DFT results

Q: What does ωB97M-V//r²SCAN+rVV10 give for the reaction Hf(PMe3)* + 4 F* → Hf vacancy + HfF4(PMe3)(g) at a top Hf atom (originally bonded to 6 F; already out on the surface, 6.3 Å from its lattice site) on fluorinated (-111) facet of m-HfO2 carrying 18.3 F per square nanometre (rebuilt surface, 1.31 nm² simulation cell) (remark: not checked against measurements; a state may be metastable; the surface has many rebuilt forms, and lower ones may exist; the surface is metastable, as it has a lower form)?
A: The etch product desorption energy is 3.38 eV.